Simulation summary

According to PET-OMAD-S (machine-learned potential), CdN$_{6}$ (C2, #5) has a volume per atom of 14.8 Å3/atom.
At the r2SCAN+D3(BJ) level, Zr$_{3}$SeTe$_{5}$ (P3m1, #156) ((0001) in-plane biaxial strain of -0.8%) (remark: without LO-TO splitting) shows a highest-frequency Γ mode without LO–TO splitting of 238 cm⁻¹.
At the r2SCAN+D3(BJ) level, Tl$_{3}$Ga$_{3}$SeS$_{2}$Te$_{3}$ (P1, #1) shows a volume per atom of 29.5 Å3/atom.
According to RPA@r2SCAN, ZrRuFeSn (F-43m, #216) has an E$_{f}$ of -0.46 eV/atom.
At the PBEsol level, BaTa$_{2}$O$_{6}$ (P-31m, #162) shows a volume per atom of 15.4 Å3/atom.
According to PBEsol, Ti2Pt2Au2InAl (P-4m2) (on the lattice of Ti2Pt2Cu2InAl) (remark: without LO-TO splitting) has a highest-frequency Γ mode without LO–TO splitting of 330 cm⁻¹.
At the MS2 level, A15 Cr$_{3}$Ge ((001) in-plane biaxial strain of -2%) shows a DOS within ~0.2 eV of E$_{F}$ of 0.709 states/eV per atom, a total energy per atom referenced to zero strain of 16.77 meV atom⁻¹ and an average in-plane stress (tensile positive) of -12.06 GPa.
According to r2SCAN, BaTi$_{2}$N$_{3}$ (Immm, #71) (lattice fixed to that of CaTi$_{2}$N$_{3}$) has an e-ph coupling constant of 0.279 and an electronic mean free path ℓ at room temperature of 9.074 nm.
At the r2SCAN level, TaTi$_{2}$Al$_{4}$ (I4/mmm, #139) shows a volume per atom of 16.2 Å3/atom.
At the r2SCAN level, ordered K$_{0.5}$Na$_{0.5}$MgSi$_{2}$O$_{5}$F (C2/m, #12) (under uniaxial strain of -3% in the [100] direction) shows a first-shell Si bond distance (max.) of 1.645 Å and a ⟨ε$_{⊥}$⟩ of 0.755 %.
According to HISS, Zr6ScGa2C3 (C2/m) has a DOS within ~0.4 eV of E$_{F}$ of 0.486 states/eV per atom.
According to AM05, AgAuSn (R-3m, #166) has a minimum optical phonon frequency ω$_{min}$ at the Γ point (imaginary modes negative) of 45.32 cm⁻¹.
At the SevenNet-0 (machine-learned potential) level, Hf$_{3}$NbGa$_{2}$N$_{2}$ (P3m1, #156) shows a minimum optical phonon frequency ω$_{min}$ at the Γ point (imaginary modes negative) of 39.65 cm⁻¹.
At the r2SCAN0 level, Y2CN2O2 (P-3m1) (+6.75% shear strain between [11-20] and [1-100]) shows a calculated lowest direct band-gap energy E$_{dir}$ of 6.044 eV.
At the HSE06+D3(BJ) level, Na$_{2}$ThBrCl$_{5}$ (Cm, #8) shows a G$_{H}$ of 7.20 GPa, a Young's modulus (Voigt–Reuss–Hill average) of 18.51 GPa, a highest Γ-point phonon frequency of the simulation cell of 290.3 cm⁻¹, an excess enthalpy over a mechanical mixture of P-31m Na$_{2}$ThBr$_{6}$ and P-31m Na$_{2}$ThCl$_{6}$ of 1.654 meV atom⁻¹ and an isotropic Poisson ratio (VRH) of 0.285.
According to PBEsol, LuNi$_{4}$Sn (Cmmm, #65) has a DOS within ~0.2 eV of E$_{F}$ of 0.746 states/eV per atom, a G$_{H}$ of 69.37 GPa, a Young's modulus (Voigt–Reuss–Hill average) of 181.2 GPa, an isotropic Poisson ratio (VRH) of 0.306, a v$_{L}$ (polycrystal) of 4.953 km/s and a polycrystalline transverse sound velocity of 2.619 km/s.
According to r2SCAN+SOC, Mg$_{3}$Y$_{6}$Al$_{2}$In (Immm, #71) (shear strain of +3% between the [010] and [001] directions) has a DOS within ~0.4 eV of E$_{F}$ of 0.577 states/eV per atom.
According to PBEsol, CaCd$_{3}$O$_{4}$ (Pmmm, #47) (remark: without LO-TO splitting) has a highest-frequency Γ mode without LO–TO splitting of 432 cm⁻¹.
According to r2SCAN, Zr$_{2}$O (P-3m1, #164) (remark: without LO-TO splitting) has a highest-frequency Γ mode without LO–TO splitting of 407 cm⁻¹.
According to MACE-MPA-0 (machine-learned potential), CoRu$_{3}$Ni$_{4}$ (P4/mmm, #123) (remark: without LO-TO splitting) has a highest-frequency Γ mode without LO–TO splitting of 232 cm⁻¹.
At the BEEF-vdW level, Y$_{4}$O (Pm-3m, #221) shows a highest Γ-point phonon frequency of the simulation cell of 248.9 cm⁻¹ and an isotropic Poisson ratio (VRH) of 0.347.
According to HSE06, TiTaNb$_{2}$N$_{4}$ (P4mm, #99) has a calculated bandgap energy of 0.00 eV.
At the r2SCAN level, ordered In$_{0.5}$Ga$_{0.5}$P (P3m1, #156) shows a volume per atom of 23.0 Å3/atom.
According to rVV10, Zn$_{3}$InAlS$_{6}$ (R3m, #160) has an elastic modulus C$_{44}$ of 13.64 GPa and an isotropic Poisson ratio (VRH) of 0.343.
According to HSE06+D3(BJ), ordered W$_{0.5}$Mo$_{0.5}$S$_{2}$ (Cm, #8) has a volume per atom of 16.7 Å3/atom.
At the r2SCAN level, BaCu$_{4}$As$_{2}$ (Cmmm, #65) (at p = 10 GPa) shows a DOS within ~0.2 eV of E$_{F}$ of 0.352 states/eV per atom.
At the PBEsol level, ordered Zr$_{0.5}$Ti$_{0.5}$O$_{2}$ (I-4m2, #119) shows a volume per atom of 12.7 Å3/atom.
According to r2SCAN, SrAl$_{2}$P$_{2}$ (P6$_{3}$/mmc, #194) has a hole conductivity effective mass (directional harmonic mean) of 0.222 m0.
According to LDA, Al3P2Sb (I-4m2) (+2% biaxial strain in the (001) plane, other dimensions held) has a calculated bandgap energy of 1.01 eV.
At the GW (G0W0 from r2SCAN) level, Pb$_{3}$CaTe$_{4}$ (Cmmm, #65) shows a calculated lowest direct band-gap energy E$_{dir}$ of 1.359 eV.
According to HSE06, Sr$_{2}$Mn$_{3}$As$_{2}$O$_{2}$ (I-4m2, #119) (lattice fixed to that of Ba$_{2}$Mn$_{3}$As$_{2}$O$_{2}$) has a magnetization M of 0.56 μ_B/atom.
At the r2SCAN level, MoSi2-type Au$_{2}$Al (I4/mmm, #139) ((110) in-plane biaxial strain of +2%) shows an out-of-plane strain ε$_{⊥}$ for the (110) orientation of -2.564 %.